Within rev-vdW-DF2, atomic H adsorbed on Al-terminated θ-CuAl2(001) precovered with 13.7 O per nm² (1.46 nm² surface supercell) (remark: the surface itself rearranges; the layer rearranges into a lower form than its reference; the layer has a lower arrangement that the search missed; may include a further rebuilding of the surface) is found to have a nearest surface Cu distance from adsorbate H of 1.62 Å and a nearest surface Al distance from adsorbate H of 1.80 Å.

Nb(NMe2)5 adsorbed on bare Cu(111) (adsorbed without dissociation, 0.67/nm²) was studied in r2SCAN+rVV10, where its minimum H-Cu distance between adsorbate H and surface Cu equals 2.30 Å, its largest-magnitude change in Nb-N bond length on adsorption (signed) equals 0.018 Å, its largest-magnitude change in C-H bond length on adsorption (signed) equals 0.017 Å and its largest-magnitude change in C-N bond length on adsorption (signed) equals -0.015 Å.